Computed values

A surface Al atom (bonded to 3 O, and to Cl of the adsorbate; 0.5 Å above the adsorbate-free surface's top heavy atom) beside reacted Si2Cl6 (split into Cl5Si2 (on Al and O) and Cl (on Al)) on bare α-Al2O3(0001) (coverage 0.73 per nm²) was studied in r2SCAN ΔSCF on r2SCAN+rVV10 geometries (remark: its lab check passed, but had no case like this; its calibration, in a metal, may not carry over; other products may be lower), where its core-level Al 2p3/2 binding energy (from the vacuum level of the adsorbate-free surface, calibrated to one measured line) equals 78.81 eV.

Within PBEsol ΔSCF on r2SCAN+rVV10 geometries, a surface Al atom (bonded to 3 N, and to C of the adsorbate; 0.1 Å below the adsorbate-free surface's top heavy atom) beside intact adsorbed MgCp2 on bare AlN(10-10) (coverage 1.08 per nm²) (remark: its lab check passed, but had no case like this; partly dissociated, with a bond stretched by over 18%; its calibration, in a metal, may not carry over) is found to have a core-level Al 2p3/2 binding energy (from the vacuum level of the adsorbate-free surface, calibrated to one measured line) of 78.26 eV.

Within RPBE ΔSCF on r2SCAN+rVV10 geometries, a surface Al atom (bonded to 6 Ru and 4 Al, and to F of the adsorbate; level with the adsorbate-free surface's top heavy atom) beside intact adsorbed BF3 on bare RuAl(110) (coverage 1.00 per nm²) (remark: its lab check passed, but had no case like this; its calibration, in a metal, may not carry over) is found to have a core-level Al 2p3/2 binding energy (from the Fermi level, calibrated to one measured line) of 72.38 eV.